Simulation summary

[r2SCAN+rVV10] monoclinic C10H10CdCl4N2 (No. 15): elastic constant C46 = -0.4 GPa
[r2SCAN] orthorhombic K2PbF4 (No. 55): shortest Pb–F bond length = 2.42 Å, shortest K–F bond length = 2.63 Å
[r2SCAN] trigonal SrCaZn2Ga2 (No. 164): electronic density of states at the Fermi level N(EF) = 0.29 per eV per atom
[r2SCAN+rVV10] monoclinic Pt2TiS6 (No. 12): calculated spin-orbit-corrected direct band-gap energy = 0.70 eV
[r2SCAN+rVV10] tetragonal La2SbN (No. 129): ρ × λ (worst axis) = 583 ×10⁻¹⁶ Ω m²
[r2SCAN+U] tetragonal Ba2CaCr2O6 (No. 139): in-plane (ab) hole effective mass = 2.6 m₀
[r2SCAN] tetragonal KCu2P (No. 141): shortest Cu–P bond length = 2.19 Å, shortest K–Cu bond length = 3.39 Å
[r2SCAN] hexagonal U3CrSb5 (No. 193): number of 6d electrons per uranium atom in filled states = 2.6, number of 5f electrons per uranium atom in filled states = 3.1, occupied U 5f band center relative to the Fermi level = -0.74 eV, number of 3d electrons per chromium atom in filled states = 5.0, occupied Cr 3d band center relative to the Fermi level = -1.97 eV, number of 5s electrons per antimony atom in filled states = 1.5